- In6AlN2As5 (Cm): PBE E_f -0.1 eV atom⁻¹
- As2 Ge2 Te5 (P-3m1, no. 164), 0% unlike-species pairs, P-3m1 ordering: rev-vdW-DF2 E_f 0.0 eV atom⁻¹
- AlInSb2 (Ima2): SCAN (remark: doubtful: it includes the strain energy of another functional's geometry) E_f -0.2 eV atom⁻¹
- Hf4Sn3Ge (P-43m): PBEsol E_f 0.7 eV atom⁻¹